Simulation summary

## amorphous Si2N2O with 1.7 NH2, 3.4 OH and 3.4 NH per nm², C atom (in C5HF6O2, which has no bond to the surface; bonded to 3 F and C; one of 2 alike) of reacted hexafluoroacetylacetone (enol) (split into C5HF6O2 (with no bond to the surface) and H (on N)), areal coverage of 0.85 per square nanometer
HSE06 ΔSCF on r2SCAN+rVV10 geometries results
remark: its lab check passed, but had no case like this; one small patch, and a learned potential made the glass; the surface is metastable, as it has a lower form; other products may be lower
E_B(C 1s) (adsorbate-free surface E_vac = 0, calibrated to one experimental line): 296.79 eV